Calculated properties

gaseous GaMe3(thf), thf: tetrahydrofuran by PBE0-D3(BJ) → Ga-C distance (centre to ligand) 1.984 Å, Ga-O distance (centre to ligand) 2.189 Å, intrinsic atomic orbital charge on the central Ga 0.87 e, Bader charge on the central Ga 1.39 e